## O-covered Mo(110) (0.50 ML, threefold sites, 2×1), surface Mo atom (bonded to 10 Mo, and to O of the adsorbate; 1.2 Å below the adsorbate-free surface's top heavy atom) beside reacted Si(OEt)4 (split into C6H15O3Si (on Mo and O) and C2H5O (on Mo)), coverage 0.89 per nm²
r2SCAN on r2SCAN+rVV10 geometries results
remark: other products may be lower
ground-state q_Bader(Mo): 0.24 e
final-state Bader charge of Mo, including the core-hole charge: -0.18 e